CoAsS (P213): calculated and measured properties

Lattice constant a
- calculated, PBEsol: 5.498 Å
- calculated, r2SCAN: 5.557 Å
- calculated, HSE06: 5.535 Å
- experiment: 5.57 Å (cobaltite)

Density
- calculated, r2SCAN: 6.41 g/cm³
- calculated, PBE: 6.34 g/cm³
- calculated, HSE06: 6.498 g/cm³
- calculated, r²SCAN+rVV10: 6.47 g/cm³
- calculated, PBEsol: 6.629 g/cm³
- experiment: 6.275 g/cm³ (cobaltite, NiSbS type, 298 K, X-ray diffraction)
- experiment: 6330 kg/m³, or 6.33 g/cm³ (cobaltite)